The hop of a single Mg impurity into an adjacent Mo vacancy in Mo (molybdenum) (space group Im3̄m, cubic) (2.73 Å jump with fractional vector 0.5, 0.5, 0.5) was studied in LAK + a wind-force scattering model (remark: the same calculation in r2SCAN missed its lab check; the calculated sign isn't robust; its sign is often wrong in transition metals), where its wind effective valence times resistivity, K, with the current parallel to the atomic jump (negative sign for a wind force along the electron flow) equals 15 μΩ cm.
An O atom (bonded to 2 In and 1 Ga; 3.09 Å from the defect) at an O vacancy (charge 0; the missing O was bonded to 1 In and 2 Ga; nearest metals Ga at 1.6 Å, Ga at 1.8 Å, In at 2.2 Å, Ga at 3.2 Å and Ga at 3.5 Å) in amorphous In-Ga-O with In:Ga = 1:2 was studied in r2SCAN (remark: not checked against measurements; a learned potential made the glass; with the core hole its sign may differ), where its initial-state O 1s core-level binding energy shift relative to the O average in the defect-free film equals -0.99 eV and its O 1s BE shift (initial state only, same atom, defective minus pristine) equals 0.13 eV.
A surface O atom (bonded to 3 Hf, and to Si of the adsorbate; 1.2 Å below the adsorbate-free surface's top heavy atom) beside intact adsorbed Si2H6 on hydroxylated monoclinic HfO₂(1̄11) surface (2.3 terminal OH/nm², 2.3 bridging OH/nm²) (coverage 0.76 per nm²) was studied in r2SCAN ΔSCF on r2SCAN+rVV10 geometries (remark: its lab check passed, but had no case like this), where its O 1s core-electron binding energy (CEBE) from the adsorbate-free substrate's vacuum level on a scale anchored to one measured line equals 536.04 eV, its oxygen 1s core-electron binding energy shift (ΔCEBE) from the same level in the substrate equals 0.84 eV, its initial-state part of BE(O 1s) − BE(substrate O 1s) equals 0.53 eV and its final-state relaxation term in BE(O 1s) − BE(substrate O 1s) equals 0.31 eV.
Within rev-vdW-DF2, NH₂ dissociation to NH + H on Ru(0001) with 5.9 preadsorbed NH per nm² (1.02 nm² cell) (remark: not checked against measurements; the layer rearranges into a lower form than its reference) is found to have a reaction energy with each species adsorbed separately of -0.38 eV.
a single gas-phase pair of neutral La and Ta atoms (lowest electronic state found, relative to the separate atoms) was studied in scalar-relativistic MP2 (remark: not checked against measurements; lacks spin-orbit coupling, which matters here), where its pair interaction energy at an interatomic distance of 2.2 Å equals -3.321 eV.
Within scalar-relativistic r2SCAN, a single gas-phase pair of neutral Cu and Zr atoms (lowest electronic state found, positive if the Zr end is positive) is found to have a μ at 2 Å separation of 1.85 D and a μ at 2.2 Å separation of 1.69 D.
Within r2SCAN ΔSCF, a W atom (bonded to 1 O at 1.85 Å and 7 W at 2.66 to 3.20 Å; in the electrode's outer plane that the polarization points away from) in a stack of W(001)/orthorhombic Hf₀.₅Zr₀.₅O₂/W(001) stack with 6.0 extra O atoms per nm² (remark: atoms' shifts narrowly missed their lab check; one small model of the interface; the stack has a lower, rebuilt form) is found to have a W 4f7/2 CEBE (zero at E_F, scale calibrated to one measured line) of 31.34 eV and a ΔE_B(W 4f) relative to the mean line inside the electrode of 0.36 eV.
the gas-phase protolysis MoH2Cp2 + N2H4 → MoH(NH2NH)Cp2 + H2 was studied in ωB97M-V//ωB97X-D3(BJ) (remark: this method missed its lab check on activation energies; one step's saddle wasn't found in DFT), where its relative enthalpy ΔH of the singlet TS in step 1 of 2 at 298 K (separated reactants as zero) equals 257.0 kJ/mol.
Within r2SCAN ΔSCF on r2SCAN+rVV10 geometries, an Al atom (bonded to O and 2 C, and to O of the surface) of intact adsorbed AlMe2(OiPr) on amorphous SiO₂ with 4.1 OH groups/nm² (coverage 0.69 per nm²) (remark: not checked against measurements; one small patch, and a learned potential made the glass; the surface is metastable, as it has a lower form; at best metastable, as a reacted form is lower) is found to have an Al 2p3/2 core-level shift relative to Al bonded to O and 2 C in gas-phase AlMe2(OiPr) of -0.26 eV, an initial-state part of the Al 2p3/2 shift (relative to Al bonded to O and 2 C in gaseous AlMe2(OiPr)) of 0.50 eV and a final-state (screening) part of the Al 2p3/2 shift (relative to Al bonded to O and 2 C in gaseous AlMe2(OiPr)) of -0.76 eV.
an isolated pair of neutral Mn and Hg atoms (lowest electronic state found, relative to the separate atoms) was studied in scalar-relativistic Hartree-Fock (remark: not checked against measurements), where its pair interaction energy at an interatomic distance of 0.3 Å equals 10981.8 eV, its pair interaction energy at an interatomic distance of 0.35 Å equals 7278.8 eV, its pair interaction energy at an interatomic distance of 0.4 Å equals 4947.0 eV, its pair interaction energy at an interatomic distance of 0.45 Å equals 3483.7 eV, its pair interaction energy at an interatomic distance of 0.5 Å equals 2523.8 eV and its pair interaction energy at an interatomic distance of 0.6 Å equals 1376.5 eV.
Within r2SCAN, an excess La atom in non-crystalline La₂O₃ (Fermi level at mid-gap) (remark: not checked against measurements; a learned potential made the glass) is found to have a q of the most stable charge state of 3 e.
Within ωB97M-V/SMD//B3LYP-D4, Si–N bond cleavage by aqueous OH⁻ in the silicon nitride cluster model Si(OH)₃-NH₂ (4 further explicit waters, etchant at 1 mol/L, associative path) (remark: this method missed its lab check; in ωB97M-V/SMD it lies below a neighboring minimum, so is no barrier from that side) is found to have a ΔG‡ for H transfer via TS3 measured from the separated reactants at 25 °C of -1.5 kJ/mol.